## tetragonal WAg2Se4 (I-42m), two-dimensional structure, 1L
vdW-DF3-opt1 results
calculated band-gap energy: 1.1 eV

## rhombohedral ordered Hf1.5Zr0.5CN (R3m), C-site Si (Si_C) (next to 3 Hf and 3 Zr), sublattice concentration 1/8
GAM results
substitutional energy: 2.5 eV

## Sr4IrO6 (R-3c), Cl substituting for O, 8.33% Cl
r2SCAN results
calculated max. energy gap near E_F: 1.973 eV

## monoclinic aluminum telluride (Cc), Al-site Pb (Pb_Al) (site 2 of 2), sublattice concentration 1/24
r2SCAN results
a: 7.344 Å
cell parameter along the b axis: 12.94 Å
c-axis length: 7.302 Å
average distance from the dopant site to its 4 nearest neighbors: 3.006 Å
relative change in volume per atom: 1.303 %

## orthorhombic AlNi2Tm2 (Immm)
r2SCAN+SOC results
magnetic moment: 0.7 μ_B/atom

## wolframite indium niobate, In-site Mo (Mo_In), sublattice concentration 1/4
TASK results
net μ_spin per cell: 3 μB
maximum spin magnetic moment on a single atom: 2.551 μB

## tetragonal Ni3Pd2Fe2Mn3 (P4mm), Mn-site Zn (Zn_Mn) (site 2 of 3), doped with 8.33% zinc
PBEsol results
a: 2.701 Å
c-axis length: 16.92 Å
average distance from the dopant site to its 12 nearest neighbors: 2.561 Å
relative change in volume per atom: -0.092 %

## hexagonal ZnKP (P-6m2), (11-20) slab, 12.1 Å thick film
HSE06 results
EA: 2.1 eV

## rhombohedral BiCaO3 (R3), Bi-site Sn (Sn_Bi) (site 1 of 2), sublattice concentration 1/6
AM05 results
net μ_spin per cell: 0.996 μB
maximum spin magnetic moment on a single atom: 0.149 μB

## tetragonal Ni2PdCo2 (I4/mmm)
MACE-MPA-0 (machine-learned potential) results
minimum optical phonon frequency ω_min at the Γ point (imaginary modes negative): 105.2 cm⁻¹

## monoclinic ordered AlSCl0.5Br0.5 (Cm), neutral S vacancy (V_S) (site 2 of 2), vs. pure elements, 36 atoms/cell
revTPSS results
remark: doubtful: it includes the strain energy of another functional's geometry
formation energy: 3.7 eV

## Pb2CdSTe2 (P-3m1), (11-20) surface, 13.0 Å film
r2SCAN+rVV10 results
remark: doubtful: the cells may differ in a second way, such as a distortion that only some of them made, so their differences needn't come from the stated change
surface energy per unit area: 0.4 J m⁻²

## monoclinic Rh4Cr3 (C2/m), Cr-site Mn (Mn_Cr) (next to 5 Cr and 7 Rh), doped with 8.33% manganese
r2SCAN results
remark: doubtful
electronic density of states near the Fermi level (within about 0.4 eV): 0.920 states/eV per atom
spin polarization around the Fermi energy: 20.81 %
net μ_spin per cell: 9.237 μB
maximum spin magnetic moment on a single atom: 3.763 μB

## Pt3Cu2 (P-3m1), (10-10) surface, 4.7 Å film
HSE06 results
remark: doubtful: it includes the strain energy of another functional's geometry
surface energy per unit area: 2.1 J m⁻²

## rhombohedral ordered Cd0.75Zn0.25Se0.5Te0.5 (R3m), Se-site S (S_Se) (site 1 of 2), sublattice concentration 1/8
r2SCAN results
a: 4.396 Å
c-axis length: 43.14 Å
average distance from the dopant site to its 4 nearest neighbors: 2.584 Å
relative change in volume per atom: -0.774 %

## ScOI, F substituting for O (site 2 of 2) in a sheet, 1 in 8
PBEsol results
remark: doubtful: the moment doesn't fit the electron count, so bands are partly filled on this k-mesh
net μ_spin per cell: 0.555 μB
maximum spin magnetic moment on a single atom: 0.063 μB

## rhombohedral OsBaF6 (R-3)
PBEsol results
remark: without LO-TO splitting
highest optical phonon frequency at Γ: 617 cm⁻¹

## orthorhombic AlZn2Cu (Pmmn), (100) slab, 8.6 Å thick film
r2SCAN results
electron work function: 4.5 eV

## hexagonal Co3RuLa2 (P63/mmc), (10-10) slab, 8.9 Å thick film
HSE06 results
remark: doubtful
electron work function: 2.3 eV

## monoclinic RuNb2Si2 (C2/m)
PBEsol results
calculated HOMO-LUMO gap: 0.000 eV

## Co4CaAs2, (100)-cut slab, thickness t ≈ 14 Å (ordered-cell indices)
PBEsol results
remark: doubtful
magnetic moment: 0.3 μ_B/atom

## orthorhombic IrRuLa4 (Cmmm)
r2SCAN+SOC results
electronic density of states near the Fermi level (within about 0.2 eV): 0.643 states/eV per atom

## ilmenite-type cadmium metastannate, Cd-site Cu (Cu_Cd), sublattice concentration 1/8
r2SCAN results
substitutional energy: 2.4 eV

## In2AlBSb4 (Cm), (010) surface, 4.3 Å film
PBEsol results
calculated minimum vertical band gap: 1.235 eV

## monoclinic Ga3Al2InTe3Se3 (Cm)
rev-vdW-DF2 results
mean atomic volume: 29 Å^3/atom

## orthorhombic ordered TiCl1.5I1.5 (Amm2), neutral Xe in an interstitial position (Xe_i), vs. pure elements, 32 atoms/cell
SevenNet-0 (machine-learned potential) results
remark: doubtful: it includes the strain energy of another functional's geometry
formation energy: 1.9 eV

## orthorhombic titanium aluminide (Pmma), (010) slab, 13.5 Å thick film
r2SCAN results
mean NN distance: 2.770 Å
film thickness measured between the outermost atomic centers: 11.60 Å
minimum atomic pair distance r_min: 2.733 Å

## L21 InAu2Hf, In-site Mg (Mg_In), sublattice concentration 1/8
PBEsol results
remark: doubtful
substitutional energy: -1.0 eV

## Ti2GaGe3 (Amm2)
HSE06 results
calculated band-gap energy: 0.0 eV

## monoclinic WSnS3Se (C2/m)
BEEF-vdW results
enthalpy of formation: -0.3 eV atom⁻¹

## L10 CoPt (P4/mmm), Rh substituting for Pt, 1 in 16
PET-OMat-S (machine-learned potential) results
substitutional energy: 0.3 eV

## hexagonal NbTiZr2N4 (P-6m2), (11-20) slab, 7.6 Å thick film
r2SCAN results
electronic density of states near the Fermi level (within about 0.2 eV): 0.459 states/eV per atom